{"formula": "tetragonal Ti₅Ge₂Sb", "sg": "I4/mcm, #140", "xc": "r²SCAN", "density of states within about 0.4 eV of the Fermi level [states/eV per atom]": 0.944}
{"formula": "rhombohedral Y₄SrSe₅", "sg": "R-3m, #166", "case": "neutral selenium monovacancy (VSe) (site 1 of 3), pure-element reservoirs, 30-atom supercell", "xc": "PET-MAD-S 1.6 (machine-learned potential)", "formation energy [eV]": 3.91}
{"formula": "tetragonal In₂Ir", "sg": "I4/mcm, #140", "xc": "PBEsol", "volume [Å³/atom]": 19.7}
{"formula": "monoclinic Cu₂RhNiCa₆", "sg": "Pm, #6", "xc": "PET-OMat-S (machine-learned potential)", "formation energy [eV/atom]": -0.16}